Calculated properties

PBEsol on r2SCAN+rVV10 geometries predicts that anatase-structured TiO₂ ((100) film at -2% biaxial strain, space group Imma, the ideal anatase cell's axes) (remark: not checked against measurements) has a mean Ti Born charge Z* parallel to a of 6.32 e, an average Z*bb(Ti) of 6.82 e, a mean Ti Born charge Z* parallel to the c axis of 5.68 e, a mean O Born charge Z* parallel to a of -3.16 e, an average Z*bb(O) of -3.41 e and a mean O Born charge Z* parallel to the c axis of -2.84 e.